- Cd3ZnSe4 (space group No. 215): r²SCAN+rVV10 E_form -0.74 eV atom⁻¹
- Rb6Na4Tl13 (space group Im-3): r²SCAN+rVV10 E_form -0.18 eV atom⁻¹